Computed values

| Compound | Space group | Case | Functional | Remark | Result |
|---|---|---|---|---|---|
| Ti2NbIn | Fm-3m, #225 | zinc on the indium site, 1/8 substitution | PET-OMat-S (machine-learned potential) | - | substitution energy 0.26 eV |
| (101)-oriented Ti5TaIn4 surface | P4/mmm, #123 | film thickness 11.7 Å | GGA-PBEsol | - | work function 3.88 eV |
| Ca2PbBr6 | P-31m | (10-11) surface, 9.0 Å film | r²SCAN | - | calculated smallest direct gap 3.979 eV |
| FeSi2 (iron disilicide) | Cmce, #64 | hafnium on the iron site (site 2 of 2), 1/16 substitution | r²SCAN | - | substitution energy 3.13 eV |
| Bi3InSb2Te9 | Cm, #8 | ultrathin sheet, 1 ML | HSEsol+SOC | - | calculated band gap 0.53 eV |
| In3AlAs2Sb2 | P3m1 | - | r2SCAN+D3(BJ)-ATM | doubtful: it includes the strain energy of another functional's geometry | energy of formation -0.26 eV/atom |
| Y2CuAl3 | P3m1 | Ag substituting for Cu, 1 in 4 | OFR2 | - | density of states within about 0.4 eV of the Fermi level 0.480 states/eV per atom |
| MAX-phase Ti2GaC | - | silicon on the carbon site, x_Si = 12.5% | optB88-vdW | - | density of states within about 0.4 eV of the Fermi level 0.450 states/eV per atom |
| MgY2Cu2 | P4/mbm | (100) surface, 7.6 Å film | r²SCAN | - | work function 3.31 eV |
| Cu2HfSe3 | P21/m, #11 | ultrathin sheet, 2-layer slab | r2SCAN+D3(BJ)-ATM | - | mean electron mass 0.33 m_e |
| Pt2AgZn2 | - | (100) slab, thickness: approx. 7 Å, indexing: ordered cell, substitution: Rh for outermost Pt | HSE | - | density of states within about 0.2 eV of the Fermi level 0.356 states/eV per atom |
| Co3Ni8 | C2/m | (100) surface, 3.8 Å film | GGA-PBEsol | - | mean distance to the nearest neighbour 2.352 Å; distance between the film's outermost nuclei 3.120 Å; shortest distance between two atoms 2.349 Å |
| Ca3MgO4 | Pmmm | Au substituting for Mg, 1 in 4 | HSE | doubtful: it includes the strain energy of another functional's geometry | substitution energy 5.63 eV |
| Sr2Cu | C2/m, #12 | neutral oxygen interstitial, supercell of 36 atoms, under copper-rich conditions | SOGGA | doubtful: it includes the strain energy of another functional's geometry | defect formation energy -4.78 eV |
| (100)-oriented WAg surface | Cmme, #67 | film thickness 9.4 Å | HSE | - | density of states within about 0.2 eV of the Fermi level 0.467 states/eV per atom |
| (100)-oriented ordered LaP0.8Sb0.2 surface | C2/m, #12 | film thickness 6.2 Å | GGA-PBEsol | - | surface energy 1.52 J/m2 |